First-principles data

Ge–O bond cleavage in Ge(OGeH3)(OH)2-OGeH3 (a cluster model of GeO2) by HF in aqueous solution, associative attack at 1 molar etchant, with 3 more water molecules included explicitly by LC-ωPBE-D3(BJ)/SMD//B3LYP-D4 (remark: this method missed its lab check; the change with temperature is unreliable) -> log10 of the Eyring rate constant per bond (s⁻¹) at 80 °C and 1 M etchant 4.3
aqueous oxidation of the Si-Si bond of Si(SiH3)F2-SiH3 (a cluster model of silicon) by H2O2 with H3O⁺, 3 extra waters included explicitly, relative to the preassociated etchant at 1 M, multistep oxidation path by PBE0-D3(BJ)/SMD//B3LYP-D4 (remark: this method missed its lab check; the change with temperature is unreliable) -> log10 of the Eyring rate constant per bond (s⁻¹) at 80 °C and 1 M preassociated etchant 0.8
breaking of the germanium-germanium bond in GeH2F-GeH3 (a molecular model of germanium) by the HF2⁻ ion in water, associative attack at 1 molar etchant, with 3 more water molecules included explicitly by r²SCAN-D4/SMD//B3LYP-D4 (remark: this method missed its lab check; the change with temperature is unreliable; ωB97M-V's barriers for Ge and SiGe are far above those from measured etch rates) -> log10 of the Eyring rate constant per bond (s⁻¹) at 80 °C and 1 M etchant -7.0
aqueous cleavage of the Si-N bond of Si(NHSiH3)3-NH2 (a cluster model of silicon nitride) by H2O2 (keeping its O-O bond), associative attack at 1 molar etchant, with 3 more water molecules included explicitly by r²SCAN-D4/SMD//B3LYP-D4 (remark: this method missed its lab check; the change with temperature is unreliable; ωB97M-V's Si-N barriers are far below those from measured etch rates) -> log10 of the Eyring rate constant per bond (s⁻¹) at 80 °C and 1 M etchant 4.6
hydrolytic B-O cleavage of B(OH)2-OSi(OH)3 (a cluster representing borosilicate glass) by aqueous acid (H3O⁺), 1 further explicit water, etchant at 1 mol/L, associative path by r²SCAN-D4/SMD//B3LYP-D4 (remark: this method missed its lab check; the change with temperature is unreliable; with so few waters the separated reactants lie too high, so the etchant seems too reactive) -> log10 of the Eyring rate constant per bond (s⁻¹) at 80 °C and 1 M etchant 0.8, log10 of the Eyring rate constant per bond (s⁻¹) at 160 °C and 1 M etchant 1.5
wet-etch step in which aqueous HF2⁻ breaks the Si-Ge bond of the SiGe cluster model SiH(GeH3)(OH)-GeH3, associative attack at 1 molar etchant, with 3 more water molecules included explicitly by ωB97M-V/C-PCM//B3LYP-D4 (remark: this method missed its lab check; the change with temperature is unreliable; a lower path may exist; ωB97M-V's barriers for Ge and SiGe are far above those from measured etch rates) -> log10 of the Eyring rate constant per bond (s⁻¹) at 80 °C and 1 M etchant 3.6
cleavage of the Ge–H bond in the germanium cluster model Ge(GeH3)2(OH)–H by HF in aqueous solution, 1 M etchant, +3 explicit H2O, direct reaction, no adduct formed by r²SCAN-D4/SMD//B3LYP-D4 (remark: this method missed its lab check; the change with temperature is unreliable; ωB97M-V's barriers for Ge and SiGe are far above those from measured etch rates) -> log10 of the Eyring rate constant per bond (s⁻¹) at 80 °C and 1 M etchant -3.8
aqueous Si–N cleavage of the Si(NHSiH3)2(OH)-NHSiH3 cluster model of SiN_x with water as the reactant and HF as the promoter, associative attack at 1 molar etchant, with 3 more water molecules included explicitly by r²SCAN-D4/SMD//B3LYP-D4 (remark: this method missed its lab check; the change with temperature is unreliable; ωB97M-V's Si-N barriers are far below those from measured etch rates) -> log10 of the Eyring rate constant per bond (s⁻¹) at 80 °C and 1 M etchant 2.2
the aqueous cleavage of the Ge-S bond of GeH2(OH)-SGeH3 (a cluster model of GeS2) by HF, 3 further explicit waters, etchant at 1 mol/L, associative path by PBE0-D3(BJ)/SMD//B3LYP-D4 (remark: this method missed its lab check; the change with temperature is unreliable) -> log10 of the Eyring rate constant per bond (s⁻¹) at 80 °C and 1 M etchant 1.6
wet-etch step in which aqueous HF2⁻ breaks the Nb-O bond of the Nb2O5 cluster model NbO(OH)2-ONbO(OH)2, extra explicit waters: 3, etchant: 1 M, path: new group binds to the metal first by r²SCAN-D4/SMD//B3LYP-D4 (remark: this method missed its lab check; the change with temperature is unreliable; the metal has fewer neighbors than in many solids, so may react far more easily than its film; the metal may hold too few waters; ωB97M-V's barriers on metals are below measured ones; forms with a further bridge, which can be much lower, were left out) -> log10 of the Eyring rate constant per bond (s⁻¹) at 80 °C and 1 M etchant 6.7
hydrolysis of the Si–O bond in the SiO2 cluster model Si(OH)3-OSiH3 by H2O in aqueous solution, in neat water with 2 additional explicit waters, associative route by DLPNO-CCSD(T)/CBS//B3LYP-D4 plus ωB97M-V/SMD solvation (remark: this method missed its lab check; the change with temperature is unreliable) -> common logarithm of the transition-state theory (TST) rate per bond per second in pure water at 80 °C -4.7, common logarithm of the transition-state theory (TST) rate per bond per second in pure water at 160 °C -3.4
HF-induced Si–Cl bond rupture in SiCl3-Cl in aqueous media, associative attack at 1 molar etchant, with 3 more water molecules included explicitly by DLPNO-CCSD(T)/CBS//B3LYP-D4 plus ωB97M-V/SMD solvation (remark: this method missed its lab check; the change with temperature is unreliable) -> log10 of the Eyring rate constant per bond (s⁻¹) at 80 °C and 1 M etchant 1.2
aqueous cleavage of the Si-H bond of Si-H on the dimer of a nine-atom cage cut from Si(100) and capped with H (a cluster model of silicon) by HF, 1 M etchant, +3 explicit H2O, direct reaction, no adduct formed by PBE0-D3(BJ)/SMD//B3LYP-D4 (remark: this method missed its lab check; the change with temperature is unreliable) -> log10 of the Eyring rate constant per bond (s⁻¹) at 80 °C and 1 M etchant -5.4
neutral aqueous hydrolysis of Si(OH)3-F at the Si–F bond, in neat water with 3 additional explicit waters, associative route by ωB97M-V/C-PCM//B3LYP-D4 (remark: this method missed its lab check; the change with temperature is unreliable) -> common logarithm of the transition-state theory (TST) rate per bond per second in pure water at 80 °C -1.1, common logarithm of the transition-state theory (TST) rate per bond per second in pure water at 160 °C -0.3
wet-chemical oxidation of the silicon–germanium bond in SiH3–GeH3 (SiGe cluster model) by aqueous peracetic acid, extra explicit H2O: 3, etchant: 1 mol/L, mechanism: one-step oxidation by LC-ωPBE-D3(BJ)/SMD//B3LYP-D4 (remark: this method missed its lab check; the change with temperature is unreliable; ωB97M-V's barriers for Ge and SiGe are far above those from measured etch rates) -> log10 of the Eyring rate constant per bond (s⁻¹) at 80 °C and 1 M etchant -8.2
the aqueous cleavage of the Si-Sn bond of SiH2(OH)-SnH3 (a cluster model of SiGeSn) by F⁻, 3 further explicit waters, etchant at 1 mol/L, direct path with no adduct by DLPNO-CCSD(T)/CBS//B3LYP-D4 plus ωB97M-V/SMD solvation (remark: this method missed its lab check; the change with temperature is unreliable; a lower path may exist) -> log10 of the Eyring rate constant per bond (s⁻¹) at 80 °C and 1 M etchant 3.1
reaction of H2O2 with SiHF-Si in aqueous solution (Si-Si bond oxidation, (100)-like edge of a Si10 cage cluster capped with H), multistep oxidation in 1 M etchant with 3 extra explicit solvent waters by ωB97M-V/C-PCM//B3LYP-D4 (remark: this method missed its lab check; the change with temperature is unreliable) -> log10 of the Eyring rate constant per bond (s⁻¹) at 80 °C and 1 M etchant -3.4
aqueous-phase Si–O bond scission via O-attack of NH2OH on the SiO2 model cluster Si(OH)3-OSiH3, associative attack at 1 molar etchant, with 3 more water molecules included explicitly by LC-ωPBE-D3(BJ)/SMD//B3LYP-D4 (remark: this method missed its lab check; the change with temperature is unreliable) -> log10 of the Eyring rate constant per bond (s⁻¹) at 80 °C and 1 M etchant -1.9
the aqueous cleavage of the Si-N bond of SiF3-NHSiH3 (a cluster model of silicon nitride) by two HF, 3 further explicit waters, etchant at 1 mol/L, its parts already together, associative path by PBE0-D3(BJ)/SMD//B3LYP-D4 (remark: this method missed its lab check; the change with temperature is unreliable; rough, as its top isn't a saddle; ωB97M-V's Si-N barriers are far below those from measured etch rates) -> log10 of the Eyring rate constant per bond (s⁻¹) at 80 °C and 1 M preassociated etchant 6.6
the aqueous cleavage of the Si-Ge bond of SiH2(GeH3)-GeH3 (a cluster model of SiGe) by HF with HCl, 3 further explicit waters, etchant at 1 mol/L, its parts already together, direct path with no adduct by LC-ωPBE-D3(BJ)/SMD//B3LYP-D4 (remark: this method missed its lab check; the change with temperature is unreliable; ωB97M-V's barriers for Ge and SiGe are far above those from measured etch rates) -> log10 of the Eyring rate constant per bond (s⁻¹) at 80 °C and 1 M preassociated etchant -7.8
aqueous cleavage of the Si-O bond of Si(OH)2-O in the ring Si(OH)2O(SiH2O)4 (a cluster model of SiO2) by water (helped by H3PO4), associative attack at 1 molar etchant, with 3 more water molecules included explicitly by LC-ωPBE-D3(BJ)/SMD//B3LYP-D4 (remark: this method missed its lab check; the change with temperature is unreliable) -> log10 of the Eyring rate constant per bond (s⁻¹) at 80 °C and 1 M etchant -1.3, log10 of the Eyring rate constant per bond (s⁻¹) at 160 °C and 1 M etchant -0.8
aqueous cleavage of the Si-O bond of Si(OH)-O at a corner of the prism Si6O9, on the edge between its two triangles, whose other corners bear H (a cluster model of SiO2) by HF, associative attack at 1 molar etchant, with 3 more water molecules included explicitly by r²SCAN-D4/SMD//B3LYP-D4 (remark: this method missed its lab check; the change with temperature is unreliable) -> log10 of the Eyring rate constant per bond (s⁻¹) at 80 °C and 1 M etchant 2.5
the aqueous cleavage of the Si-N bond of Si(OH)3-NHSiH3 (a cluster model of silicon nitride) by HF2⁻, 3 further explicit waters, etchant at 1 mol/L, associative path by DLPNO-CCSD(T)/CBS//B3LYP-D4 plus ωB97M-V/SMD solvation (remark: this method missed its lab check; the change with temperature is unreliable; ωB97M-V's Si-N barriers are far below those from measured etch rates) -> log10 of the Eyring rate constant per bond (s⁻¹) at 80 °C and 1 M etchant 1.5
the aqueous cleavage of the Si-O bond of Si(OSiH3)3-OH (a cluster model of SiO2) by HF with HCl, 3 further explicit waters, etchant at 1 mol/L, its parts already together, associative path by LC-ωPBE-D3(BJ)/SMD//B3LYP-D4 (remark: this method missed its lab check; the change with temperature is unreliable) -> log10 of the Eyring rate constant per bond (s⁻¹) at 80 °C and 1 M preassociated etchant 0.8